Computed values

formula; symmetry; method; remark; formation energy [eV per atom]; experimental value
Pb4GeSe3Te2; Cm; PBE; -; -0.41; -
Al2B2N3As; Amm2; MACE-MPA-0 (machine-learned potential); -; -0.46; -
Ge2ZrSiO6; Amm2; SCAN; doubtful: it includes the strain energy of another functional's geometry; -2.36; -
Sc3Y2N5; C2/m; LDA; -; -2.26; -
WNbS4; P-6m2; vdW-DF-cx; doubtful: it includes the strain energy of another functional's geometry; -1.15; -
Hf3ZrSe8; P-42m; r2SCAN; -; -1.23; -
zinc-blende TiN; -; PET-OMat-S (machine-learned potential); -; -1.49; TiN (face-centred cubic, Fm-3m): formation enthalpy = -336.6 kJ/mol (298 K)
HfZrIr6B; P4mm; SevenNet-0 (machine-learned potential); -; -0.74; -